Compound	Space group	System	Functional	Remark	⁶⁹Ga isotropic hyperfine coupling [MHz]	Dipolar hyperfine coupling T(⁶⁹Ga) (A∥ = A_iso + 2T) [MHz]
wurtzite GaN	-	pair made of Ca at the Ga position and Ca at the Ga position (CaGa–CaGa), charge -1, spin 1/2, about Cs symmetry, nucleus: Ga with 4 N at 1.94 to 1.95 Å, 4.49 Å from the atom with the most spin, mean of 2 alike	r2SCAN on HSE06 geometries	the isotropic part lacks core polarization; in a test radical the isotropic part was over 25% off the all-electron value	-4.40	0.27
β-Ga2O3	C2/m	In on Ga's site next to interstitial O, charge -1, spin 1/2, on the Ga site with 6 O at a mean 2.00 Å, about C1 symmetry, nucleus: Ga with 5 O at 1.85 to 2.10 Å, 2.1 Å from the atom with the most spin, mean of 2 alike	PBEsol on HSE06 geometries	this charge is never the stable one; the isotropic part lacks core polarization	-59.5	-0.85